Computed values

Pr2Ir3Si5 (Ibam) was studied in DFT-r2SCAN, where its shear modulus equals 82 GPa and its Young's modulus equals 212 GPa.
Within DFT-r2SCAN, cubic BaF2 is found to have a lattice thermal conductivity in its best direction at 300 K by the Boltzmann equation in r2SCAN of 7.97 W/(m K).
Within r2SCAN+rVV10, from the Fermi surface, Nb3Si2 (P4/mbm) is found to have a mean plasma frequency of 4.04 eV.
Within DFT-PBEsol, Ni4Zn3Si (P4/mmm) is found to have a phonon-limited resistivity at 300 K along the best direction of 7.14 μΩ cm, a ratio of the highest to the lowest resistivity by direction of 1.29, a phonon-limited resistivity at 77 K by Ziman's formula of 1.22 μΩ cm, a rise of the phonon-limited resistivity with temperature at 300 K of 0.369 % per K, a Drude lifetime of the electrons at 300 K of 19.8 fs and a plasma energy in PBEsol of 5.42 eV.
Within DFT-r2SCAN, BaAuGa (P213) is found to have a shear modulus of 17 GPa and a Young's modulus of 47 GPa.
Within DFT-r2SCAN, a (100)-oriented LiAg3O4 surface (Cmmm) is found to have a surface energy of 0.64 J/m².
Within r2SCAN+U, W3TeO12 (P1) is found to have a volume of 12.6 Å³ per atom.
Within DFT-r2SCAN, AuGe2 (Pnnm) is found to have a computed band gap of 0.00 eV.